Computed values

Crystal & Space group & System & Method & Formation energy [eV per atom] \\
\hline
CsI2 & P4/mmm & spin-restricted & r²SCAN+rVV10 & -1.2 \\
GeH & P63mc & - & r²SCAN+D4 & 0.1 \\
MgBeSe2 & I-42d & - & r²SCAN+rVV10 & -1.2 \\
MoIn10S2 & P3m1 & - & r²SCAN+rVV10 & -0.2 \\